Q: What does hybrid DFT (HSE06) give for triclinic ordered Ga2Te1.5Se1.5 in P1, triclinic?
A: The computed direct gap Eg^dir is 2.00 eV.

Q: What does hybrid DFT (HSE06) give for rhombohedral PbPoS3 in R3c, rhombohedral?
A: The computed direct gap Eg^dir is 1.22 eV.

Q: What does hybrid DFT (HSE06) give for triclinic GeSb4SiO7(BO3)2 in P1, triclinic?
A: The computed direct gap Eg^dir is 5.17 eV, the bandgap calculated with spin–orbit coupling (SOC) is 5.09 eV, the ρ is 2.91 g cm⁻³ and the energy relative to competing phases is 60 meV per atom.

Q: What does hybrid DFT (HSE06) give for tetragonal Tl3Al5As8 in P-4, tetragonal?
A: The computed direct gap Eg^dir is 1.20 eV.

Task: estimate the r2SCANh result for tetragonal Zn10Si9As12P4Te4 in I-4, tetragonal.
Answer: computed direct gap Eg^dir 1.94 eV, bandgap calculated with spin–orbit coupling (SOC) 1.79 eV, ρ 4.71 g cm⁻³ and energy relative to competing phases 38 meV per atom

Q: What does hybrid DFT (HSE06) give for tetragonal RuOCl4 in I4, tetragonal?
A: The computed direct gap Eg^dir is 2.07 eV.

Task: estimate the r2SCAN+rVV10 result for Sr3Y2O6 in P-3m1.
Answer: computed direct gap Eg^dir 4.25 eV

Task: estimate the r2SCAN+rVV10 result for monoclinic AgP2 in P2_1/c, monoclinic.
Answer: computed direct gap Eg^dir 1.06 eV

Task: estimate the hybrid DFT (HSE06) result for BeSi2B2 in Pnma.
Answer: computed direct gap Eg^dir 0.74 eV

In the lab, In2Se3 (phase not stated) shows a smallest direct gap of 1.42 eV (direct) and a band gap of 1.25 eV (298 K).
Task: estimate the hybrid DFT (HSE06) result for hexagonal In2Se3 in P6_3mc, hexagonal.
Answer: computed direct gap Eg^dir 1.12 eV and bandgap calculated with spin–orbit coupling (SOC) 0.63 eV

Q: What does hybrid DFT (HSE06) give for trigonal LiSiAsO5 in P321, trigonal?
A: The computed direct gap Eg^dir is 4.47 eV.

Q: What does hybrid DFT (HSE06) give for rhombohedral CdAl2O4 in R-3, rhombohedral?
A: The computed direct gap Eg^dir is 4.54 eV.